We ran r2SCAN+rVV10 on Cr2Se3S in P3m1 (at 300 K) and found that its median mean free path of heat carriers is 110 nm, its median speed of heat-carrying phonons is 2.8 km/s and its median phonon lifetime (heat-carrying modes) is 30 ps.